{"formula": "ZnPbCl6", "sg": "R-3", "xc": "r2SCAN+D3(BJ)", "electron effective mass [m_e]": 0.63}
{"formula": "trigonal GaAl₃B₂N₆", "sg": "P3m1, #156", "xc": "DFT (PBEsol)", "electron effective mass [m_e]": 0.41}
{"formula": "La2Si2O7", "sg": "P21/m", "case": "+1% biaxial strain in the (001) plane", "xc": "DFT (PBEsol)", "remark": "doubtful: two programs disagree under PBEsol", "electron effective mass [m_e]": 0.72}
{"formula": "monoclinic ScLuSi₂O₇", "sg": "C2, #5", "xc": "DFT (PBEsol)", "electron effective mass [m_e]": 2.03}
{"formula": "orthorhombic RbAuSe", "sg": "Cmcm, #63", "case": "+2.4% (100) biaxial strain", "xc": "DFT (PBEsol)", "electron effective mass [m_e]": 0.40}
{"formula": "monoclinic Tl₆BiSbO₆", "sg": "Cm, #8", "xc": "DFT (PBE)", "electron effective mass [m_e]": 0.52}
{"formula": "tetragonal CuAlSiSe₄", "sg": "I-4, #82", "xc": "DFT (LDA)", "electron effective mass [m_e]": 0.20}
{"formula": "orthorhombic Zn₄SSe₂Te", "sg": "Pmm2, #25", "xc": "GLLB-SC", "electron effective mass [m_e]": 0.14}
{"formula": "rhombohedral Sc₂In₂AlN₅", "sg": "R3m, #160", "case": "+0.8% (0001) biaxial strain", "xc": "DFT (PBEsol)", "electron effective mass [m_e]": 0.40}
{"formula": "rhombohedral Zn₂SnSiO₆", "sg": "R3, #146", "case": "+1% (11-20) biaxial strain", "xc": "DFT (LDA)", "electron effective mass [m_e]": 0.26}
{"formula": "InBN2", "sg": "P3m1", "xc": "DFT (PBEsol)", "electron effective mass [m_e]": 0.18}
{"formula": "rhombohedral BaHgO₂", "sg": "R-3m, #166", "case": "ε_[1-100] = +2.4%, uniaxial", "xc": "DFT (PBE)", "electron effective mass [m_e]": 0.58}
{"formula": "orthorhombic Bi₂Ga₂Al₂Se₉", "sg": "Pbam, #55", "xc": "mBJ", "electron effective mass [m_e]": 0.20}
{"formula": "monoclinic lanthanum lutetium oxide", "sg": "P2₁/m, #11", "xc": "DFT (PBE)", "electron effective mass [m_e]": 1.37}
{"formula": "rhombohedral Hf₂SiN₄", "sg": "R3m, #160", "xc": "GLLB-SC", "electron effective mass [m_e]": 0.28}
{"formula": "Ge3Si3N8", "sg": "Pm", "case": "+2.4% biaxial strain in the (100) plane", "xc": "DFT (PBE)", "electron effective mass [m_e]": 0.34}
{"formula": "orthorhombic InAlN₂", "sg": "Pmn2₁, #31", "case": "+3% (001) biaxial strain, out-of-plane dimension fixed", "xc": "DFT (PBE)", "electron effective mass [m_e]": 0.14}
{"formula": "rhombohedral GaIn₆P₇", "sg": "R3m, #160", "case": "-1.6% (0001) biaxial strain", "xc": "DFT (PBEsol)", "electron effective mass [m_e]": 0.06}
{"formula": "InScN2", "sg": "R3m", "xc": "MS2", "electron effective mass [m_e]": 0.18}
{"formula": "trigonal CdSiMoO₆", "sg": "P312, #149", "xc": "DFT (r2SCAN)", "electron effective mass [m_e]": 1.22}
{"formula": "monoclinic ZnAl₂P₂I₂", "sg": "C2, #5", "case": "+2% (001) biaxial strain", "xc": "DFT (PBE)", "electron effective mass [m_e]": 0.45}
{"formula": "ZnWO4", "sg": "P2/c", "case": "+4.5% shear strain between [100] and [010]", "xc": "DFT (PBEsol)", "electron effective mass [m_e]": 1.42}
{"formula": "trigonal lanthanum oxyselenide", "sg": "P-3m1, #164", "xc": "DFT (r2SCAN)", "remark": "doubtful", "electron effective mass [m_e]": 0.90}
{"formula": "tetragonal MgHgS₂", "sg": "P-4m2, #115", "case": "keeping the CdHgS₂ lattice", "xc": "DFT (LDA)", "electron effective mass [m_e]": 0.11}